Ag1 Ba1 Cl1 O2 [Fmmm] by PBEsol, harmonic -> lowest Γ-point optical phonon frequency (PBEsol, negative if imaginary) 33 cm^-1, highest zone-centre vibrational frequency in PBEsol neglecting LO–TO splitting 603 cm^-1, lowest phonon frequency at cell-doubling q-points (PBEsol, negative if imaginary) 17 cm^-1, PBEsol frequency of the most unstable phonon mode (negative, or 0 if no mode is unstable) 0 cm^-1, maximum phonon frequency (PBEsol) 637 cm^-1, PBEsol mean phonon frequency ⟨ω⟩ 243 cm^-1
Pd1 Rb2 S6 [P4₂/m], start: r²SCAN by GW (G0W0@r2SCAN) -> computed energy gap 2.51 eV
Pd1 Tl2 [I4/mcm] by r2SCAN meta-GGA -> ρ_calc 12.66 g cm⁻³, energy above the convex hull of competing phases 3 meV atom⁻¹, cohesive energy 2.92 eV/atom, electronic DOS g(EF) 0.40 per eV per atom
Fe₂VO₄ (vanadium ferrite) [Imma], transition: Curie by r2SCAN+U+rVV10 fit to orders, mean field -> Curie temperature TC in the mean-field approximation (energy-mapping method) 530 K